{"compound": "SiH3F* → SiH2F* + H* on the Ni/Si-terminated NiSi(010) surface (lattice parameters b < a < c)", "method": "RPBE//rev-vdW-DF2", "remark": "the barrier may be too low, as DFT didn't follow the whole path", "reaction barrier measured from the adsorbed reactant [eV]": 0.17, "apparent activation barrier, referenced to the gas-phase reactant [eV]": -0.13}
{"compound": "monoclinic ZrO2", "space_group": "P21/c", "system": "Sr on Zr's site next to interstitial H, in its lowest form at each charge", "method": "HSE06", "remark": "the pair may not be bound; not checked against measurements", "relaxation volume in charge state -3 with the Fermi level at the valence band maximum [Å³]": 14.9, "defect relaxation volume in charge state -3 at E_F = E_CBM [Å³]": 16.7, "biaxial strain coefficient of the formation energy ((001) plane, tensile strain positive) in charge state -3, Fermi energy at the valence-band maximum [meV/%]": -348, "slope of defect formation energy vs. tensile strain, uniaxial stress along [100], charge -3, Fermi level at the valence band edge [meV/%]": -168}
{"compound": "the reaction Ru(acac)2(CO)2* → Ru(acac)2(CO)* + CO* on Ru(10-15) precovered with 5.9 Al per nm²", "system": "1.69 nm² cell, acac: acetylacetonate", "method": "optB88-vdW//rev-vdW-DF2", "remark": "the same calculation in rev-vdW-DF2 missed its lab check on clean surfaces' barriers", "reaction barrier measured from the adsorbed reactant [eV]": 1.02, "apparent activation barrier, referenced to the gas-phase reactant [eV]": -3.57}
{"compound": "zinc-blende ZnS", "space_group": "F-43m", "system": "interstitial C", "method": "G0W0 from r2SCAN + r2SCAN relaxation energies", "remark": "a lower state may be missing; a charge may not be stable; the host's gap may be too narrow; not converged with the cell's size; not checked against measurements", "(+2/+1) CTL above the VBM [eV]": 0.87}
{"compound": "amorphous In-Ga-Zn oxide (In:Ga:Zn = 1:1:2)", "system": "O atom (bonded to 1 In, 1 Ga and 2 Zn; 2.74 Å from the defect) at an O vacancy with one H 3.7 Å away (charge -1; as H on metal; the missing O was bonded to 2 Ga and 1 Zn; the metals nearest to the vacant site are Zn at 1.4 Å, In at 1.9 Å, Zn at 2.3 Å, Ga at 3.0 Å and Zn at 3.3 Å)", "method": "r2SCAN", "remark": "not checked against measurements; a learned potential made the glass; metals trap two of the electrons, and in HSE06 such forms are almost never as stable as charge +1; without the cell's charged background, about 0.2 eV higher per unit of positive charge; with the core hole its sign may differ", "ΔE_B(O 1s, initial state) with respect to the pristine-film O average [eV]": 0.29, "initial-state O 1s core-level binding energy shift relative to the same atom in the defect-free structure [eV]": 0.07}
{"compound": "amorphous In-Ga-Zn-O (In:Ga:Zn = 3:2:1)", "system": "O atom (bonded to 2 Ga and 1 Zn; 2.29 Å from the defect) at interstitial H (charge -1; as H on metal; nearest metals Ga at 1.6 Å, Zn at 1.8 Å, Ga at 2.9 Å, Ga at 3.2 Å and In at 3.4 Å)", "method": "LAK on r2SCAN geometries", "remark": "such values missed their lab check; a learned potential made the glass; usually not the lowest form at this charge", "¹⁷O C_Q [MHz]": 4.69}
{"compound": "β-gallium oxide", "system": "Te_O defect, charge +2, on the O site with 3 Ga at 1.84 to 1.94 Å", "method": "r2SCAN", "remark": "such values missed their lab check", "initial-state O 1s core-level binding-energy shift relative to the perfect crystal (single atom 3.1 Å from the defect center, highest value among 3 inequivalent sites at that distance) [eV]": 0.71, "initial-state ΔE_B(O 1s), defective minus perfect crystal, for a single atom 3.2 Å from the defect centre (lower signed value of 2 site types there) [eV]": 0.63, "initial-state chemical shift of the oxygen 1s binding energy, referenced to the perfect lattice, for the atom with the higher value of 2 distinct kinds lying 3.2 Å from the centre of the defect [eV]": 0.81, "O 1s E_B(defective) − E_B(pristine) in the initial-state picture for an atom 4.3 Å from the defect centre [eV]": 0.98, "O 1s E_B(defective) − E_B(pristine) in the initial-state picture for an atom 4.7 Å from the defect centre [eV]": 0.89}
{"compound": "the reaction Si2H6* → SiH3SiH2* + H* on Si-terminated NbSi2(10-12) precovered with 5.2 I per nm²", "system": "1.53 nm² cell", "method": "harmonic transition-state theory on RPBE//rev-vdW-DF2", "remark": "the surface itself rearranges; an adsorbed state may be short-lived; the layer rearranges into a higher form than its reference, and a lower one may exist; no saddle, as the path falls straight to the products; the reactant is unbound in this method, so this means little", "log10(k_1/s⁻¹), forward step, T = 200 °C": 10.7, "log10(k_1/s⁻¹), forward step, T = 300 °C": 10.6, "log10(k_1/s⁻¹), forward step, T = 400 °C": 10.6}
{"compound": "amorphous Si2N2O with 1.7 NH2, 3.4 OH and 3.4 NH per nm²", "system": "reaction NH2* + MeOH → OMe* + NH3 (surface group's replacement), 1.18 nm² cell", "method": "transition-state theory on r2SCAN+rVV10", "remark": "not checked against measurements; a more strongly bound state lies off this path; its edge-sharing tetrahedra may be unusually reactive; one patch of a glass that a learned potential made; the gas binds more strongly elsewhere, from where a barrier would be higher", "decadic logarithm of the unimolecular rate constant (s⁻¹) for reaction of the adsorbed complex at 100 °C": -1.6, "decadic logarithm of the unimolecular rate constant (s⁻¹) for reaction of the adsorbed complex at 200 °C": 1.3, "decadic logarithm of the unimolecular rate constant (s⁻¹) for reaction of the adsorbed complex at 300 °C": 3.2, "decadic logarithm of the unimolecular rate constant (s⁻¹) for reaction of the adsorbed complex at 400 °C": 4.6}
{"compound": "amorphous SiO2 slab bearing 4.1 OH per square nanometer of surface", "system": "band of the Si-O stretch of OH bonded to Si (mixed with the bend of OH bonded to Si; motion of the slab's own bonds; the higher in wavenumber of 2 such; 2 modes per cell) at the reacting site after the step O-H* + Si(nPr)(OMe)3 → O-Si(OMe)3* + C3H8, 1.5 nm² cell", "method": "rev-vdW-DF2", "remark": "such values missed their lab check in r2SCAN+rVV10; one small patch, and a learned potential made the glass; the product may have lower forms", "intensity-weighted band centre (harmonic) [cm-1]": 974}
{"compound": "amorphous Si3N4 with 4.3 NH2 and 4.3 NH per nm²", "system": "etch step (*N)SiF3 + HF(g) + HF(g) → *NH + HF(g) + SiF4(g) (HF breaking the last Si-N back bond, with a second HF as the proton's relay; once the site has reacted with 2 HF), at the Si that starts bonded to F at 1.57, F at 1.58, F at 1.59 and N at 1.68 Å, whose 1.68 Å bond breaks, 1.16 nm² cell", "method": "rev-vdW-DF2//r2SCAN+rVV10", "remark": "r2SCAN+rVV10 missed its lab check on barriers; a barrierless path may exist; a higher saddle may lie on the way; its edge-sharing tetrahedra may be unusually reactive; one patch of a glass that a learned potential made; one site of one small amorphous model; the reference surface relaxed to a lower form; the saddle covers only a later part of the step; the surface is metastable, as it has a lower form", "ΔE_TS vs. isolated reactants [eV]": -0.65}
{"compound": "hydrogen-terminated silicon (100)-(2×1) with one hydrogen atom at each end of every dimer", "system": "band of the Si-H stretch of SiH bonded to three Si (the higher in wavenumber of 2 such; 2 modes per cell) at the reacting site after the step Si-H* + Mo(NtBu)2(NMe2)2 → Si-Mo(NtBu)2(NMe2)* + HNMe2, 1.2 nm² cell", "method": "r2SCAN+rVV10", "remark": "the product may have lower forms", "harmonic vibrational frequency of the band's lowest mode [cm-1]": 2185, "maximum harmonic wavenumber among the band's modes [cm-1]": 2190}
{"compound": "amorphous In-Zn oxide (In:Zn = 2:1)", "system": "In atom (bonded to 5 O at 2.05 to 2.25 Å), defect-free, quenched sample 6", "method": "r2SCAN", "remark": "such values missed their lab check, which had only other elements; a learned potential made the glass", "¹¹⁵In quadrupolar coupling constant C_Q [MHz]": -198, "quadrupole asymmetry parameter η": 0.77}
{"compound": "non-crystalline Ga-Zn oxide of metal composition Ga:Zn = 1:1", "system": "Zn atom (bonded to 5 O; 2.71 Å from the defect) at interstitial H (charge -1; as H on metal; nearest metals Ga at 1.6 Å, Ga at 2.5 Å, Zn at 2.7 Å, Ga at 2.8 Å and Zn at 3.0 Å)", "method": "r2SCAN", "remark": "not checked against measurements; a learned potential made the glass; usually not the lowest form at this charge; includes a lasting rearrangement of the glass; without the cell's charged background, about 0.2 eV higher per unit of positive charge; with the core hole its sign may differ", "ΔE_B(Zn 1s, initial state) with respect to the pristine-film Zn average [eV]": -0.53, "initial-state Zn 1s core-level binding energy shift relative to the same atom in the defect-free structure [eV]": -0.24}
{"compound": "non-crystalline In-Zn oxide of metal composition In:Zn = 5:1", "system": "In atom (bonded to 5 O at 2.02 to 2.21 Å), defect-free, quenched sample 7", "method": "HSE06 on r2SCAN geometries", "remark": "such values missed their lab check, which had only other elements; a learned potential made the glass", "¹¹⁵In quadrupolar coupling constant C_Q [MHz]": -143}
{"compound": "hydroxylated m-HfO2(-111) surface (OH coverage: 2.3 nm⁻² terminal, 2.3 nm⁻² bridging)", "system": "band of the O-H stretch of hydrogen-bonded OH bonded to two Hf (2 modes per cell) at the reacting site before the step O-H* + ZrCl4 → O-ZrCl3* + HCl, 1.3 nm² cell", "method": "r2SCAN+rVV10", "average interatomic distance in the bonds that stretch [Å]": 0.997, "bond-projected interatomic force constant in Cartesian coordinates [eV/Å²]": 34.0, "H-bond length d(H···O) [Å]": 1.73}